TaNbW2 (Fm-3m) by PET-OMAD-S (machine-learned potential) (remark: without LO-TO splitting) => top zone-centre optical mode 227 cm^-1
PbSnSSe (C2/m, monoclinic) by HSE12 => theoretical energy gap 0.36 eV
Ti2WP2 (P4/mbm, tetragonal) by r2SCAN-L => average DOS within approximately ±0.4 eV of the Fermi level 0.588 states/eV per atom
Rb2NiBr4Cl2 (I4/mmm), neutral Rb vacancy, 36-atom cell by WC => theoretical highest occupied to lowest unoccupied eigenvalue gap 0.000 eV
Mn2CrGeS6 (R3, rhombohedral), neutral vacant Mn site (VMn) (site 1 of 2), vs. pure elements, 30 atoms/cell by r2SCAN+rVV10 (remark: doubtful: it includes the strain energy of another functional's geometry) => formation energy 2.83 eV
ZnAl (P4/mmm), Cd substituting for Zn, 1 in 16 by vdW-DF-C09 => average DOS within approximately ±0.4 eV of the Fermi level 0.328 states/eV per atom
Ti5CN4 (I4/mmm, tetragonal), neutral vacant N site (VN) (site 2 of 2), 50 atoms/cell by r2SCAN+rVV10 => average DOS within approximately ±0.4 eV of the Fermi level 0.377 states/eV per atom
Ca3Ag6Sn5Si (Fmm2, orthorhombic) by r²SCAN => theoretical energy gap 0.00 eV
Ta3Re3S11Cl (P-1, triclinic), two widely spaced dopants by r2SCAN+D3(BJ) => average DOS within approximately ±0.4 eV of the Fermi level 0.228 states/eV per atom, binding energy E_b of the defect pair (negative for attraction) 0.112 eV
TaVO5 (P4/n), (100) surface, 13.6 Å film by HSE => E_vac − E_CBM 5.32 eV
Ti4Ni4Ge3Si (Pm, monoclinic), substitutional Fe impurity at the Ni site (FeNi) (site 1 of 4), 1-in-8 replacement by HSE => average DOS within approximately ±0.4 eV of the Fermi level 0.269 states/eV per atom, spin polarization near the Fermi level -19.94 %, net spin magnetisation per cell 2.028 μB, largest single-site spin moment (m_max) 2.877 μB
Ti3CuGa3 (C2/m, monoclinic), neutral vacant Ga site (VGa) (next to 4 Ga and 7 Ti), vs. pure elements, 42 atoms/cell by r2SCAN+SOC (remark: doubtful: it includes the strain energy of another functional's geometry) => formation energy 2.52 eV
Pb5SnS6 (P2/m, monoclinic) by r²SCAN => atomic volume 26.3 A^3/atom
Ag4Cd2SiGeS8 (Pm, monoclinic) by OFR2 => median optical transition energy E_med 5.413 eV
SrLaO (P-1, triclinic), neutral vacant Sr site (VSr) (12-fold site), vs. pure elements, 36 atoms/cell by r²SCAN => formation energy 1.10 eV
DyCuOSe (P4/nmm, tetragonal) by OFR2 (remark: not the ground state) => theoretical energy gap 0.00 eV